Simulation summary

rev-vdW-DF2//r²SCAN+rVV10 predicts that the reaction C2H3O2* + H2 → AcOH + H* at a full inhibitor layer of acetic acid (bound by AcOH + NH2* → C2H3O2* + NH3; 4.3 per nm²) on amorphous Si3N4 with 4.3 NH2 and 4.3 NH per nm² (1.16 nm² cell) (remark: r2SCAN+rVV10 missed its lab check on layers' densities and losses; its edge-sharing tetrahedra may be unusually reactive; one patch of a glass that a learned potential made; the slab has a lower form) has an activation barrier (from the adsorbed state) of 1.95 eV, a transition-state energy (relative to the separated reactants) of 1.85 eV, a reaction energy (from the separated reactants to the adsorbed products) of 0.30 eV, a reaction energy (from the separated reactants to the separated products) of 0.97 eV and a desorption energy of the gaseous product of 0.67 eV. r²SCAN+rVV10 gives the reaction O-H* + MoCl5 → O-MoCl4* + HCl at a full inhibitor layer of benzotriazole (bound by benzotriazole + OH* → C6H4N3* + H2O; 2.1 per nm²), less one molecule per cell, on amorphous SiO$_{2}$ surface bearing 4.1 OH groups per nm² (1.45 nm² periodic slab model) (remark: one patch of a glass that a learned potential made; the reference layer relaxed to a lower form; the slab has a lower form) a reacting H-Cl distance at the transition state of 1.47 Å, a reacting Mo-O distance at the transition state of 2.04 Å, a reacting O-H distance at the transition state (shortest of 3) of 1.03 Å, a reacting O-H distance at the transition state (longest of 3) of 1.45 Å and a reacting Mo-Cl distance at the transition state of 2.65 Å. rev-vdW-DF2 predicts that Ru(EtCp)(dmpd) adsorbed on Ru(0001) precovered with 1.3 (EtCp) per nm² (1.59 nm² cell, dmpd: 2,4-dimethylpentadienyl) has a shortest bond from adsorbate C to surface Ru of 2.34 Å, a longest Ru-C bond length within the adsorbate of 2.31 Å and a longest C-C bond length within the adsorbate of 1.53 Å. r²SCAN+rVV10 predicts that the reaction O-H* + Hf(OiPr)4 → O-Hf(OiPr)3* + iPrOH (first ligand exchange) on hydroxylated monoclinic HfO2(-111), with 2.3 terminal OH and 2.3 bridging OH per nm² (1.31 nm² cell) has a H-O distance at the transition state (a bond that the reaction forms) of 1.12 Å, a Hf-O distance at the transition state (a bond that the reaction forms) of 2.19 Å, a O-H distance at the transition state (a bond that the reaction breaks) of 1.32 Å, a Hf-O distance at the transition state (a bond that the reaction breaks) of 2.14 Å and a lower bound on the transition state's imaginary frequency of 553 cm-1. r2SCAN predicts that the nitrogen-on-oxygen substitutional defect in InGaZnO$_{4}$ (amorphous) (parent site O, CN = 4: Ga (1.91 Å), In (2.14, 2.26, 2.33 Å)) (remark: a learned potential made the glass; not checked against measurements, and a related check on crystals missed; a single hole may be bound too weakly; one site in one model; the holes would rather be in the valence band) has an effective correlation energy U of 0.81 eV. RPBE predicts that the Al vacancy on Ca-terminated C15 Al2Ca(311) (ideal cut, lowest-energy termination) (remark: not checked against measurements; this ideal face wouldn't be stable in equilibrium) has an effective formation energy (against the bulk, stoichiometric crystal at 300 °C) of 0.20 eV. RPBE ΔSCF on r²SCAN+rVV10 geometries predicts that a C atom (bonded to O and Mo; one of 6 alike) of gaseous hexacarbonylmolybdenum (Mo(CO)6) (isolated molecular species) (remark: its lab check passed, but lacked some of these elements) has a core-level C 1s binding energy (from the vacuum level, calibrated to one measured line) of 293.06 eV and a core-level C 1s binding-energy shift (relative to C bonded to 4 H in gaseous CH4) of 2.22 eV. rev-vdW-DF2 gives adsorbed SiF$_{3}$ on Mo(321) with preadsorbed Si at 16.2 atoms/nm² (periodic surface cell of 1.11 square nanometres) a shortest bond from adsorbate Si to surface Si of 2.36 Å and a F-Si bond length within the adsorbate of 1.60 Å. HSE06 predicts that V_O in amorphous In-Ga-Zn-O (In:Ga:Zn = 1:3:2 at. ratio) (site average, E$_{F}$ at the conduction-band edge, referenced to ½O$_{2}$) (remark: a learned potential made the glass; not checked against measurements) has a formation energy (charge +2) of 4.22 eV and a formation energy (charge 0) of 3.63 eV. r²SCAN+rVV10 gives the reaction SiH2Cl* → SiHCl* + H* (decomposition of an adsorbed fragment; the group's H moves to a surface Si atom that is bonded to its site, and its Si atom bonds to a surface Si atom that is bonded to its site) at neighbouring atoms of two dimers in one row (Si-SiH2Cl and Si-Cl) on otherwise clean Si(001)-2×1 (2.36 nm² cell) (remark: a bare dimer is flat rather than buckled in some state) a length of the new H-Si bond in the product of 1.50 Å and a length of the new Si-Si bond in the product of 2.34 Å. r²SCAN + spin-orbit coupling gives alpha-ZrSb$_{2}$ (r2SCAN cell and atomic positions, with b > a > c) a ballistic conductance per area (across the (111) plane) of 0.0848 ×10¹⁵ S/m². r2SCAN gives a freestanding (10$\bar{1}$0) thin film (t = 0.84 nm) of hexagonal Mo1 P1 (P$\bar{6}$m2, hexagonal) (6 atomic layers thick, different top and bottom surfaces, ordered adsorption of N (9.7 atoms/nm²) on the P-terminated top only, conduction along [1$\bar{2}$10] at 300 K) (remark: not checked against measurements; the adsorbed layer is unstable against desorbing as molecules) a ballistic conductance per width (Fermi level shifted by -0.2 eV) of 6.26 G₀/nm, a ballistic conductance per width (Fermi level shifted by -0.1 eV) of 5.60 G₀/nm, a ballistic conductance per width (Fermi level shifted by +0.1 eV) of 5.46 G₀/nm and a ballistic conductance per width (Fermi level shifted by +0.2 eV) of 5.30 G₀/nm. LAK + Boltzmann transport with a constant mean free path predicts that YPb3 (Pm-3m) (r2SCAN structure) (remark: the same calculation in r2SCAN missed its lab check) has an ordinary weak-field Hall coefficient at 295 K (negative if electron-like) of 1.63 ×10⁻¹⁰ m³/C.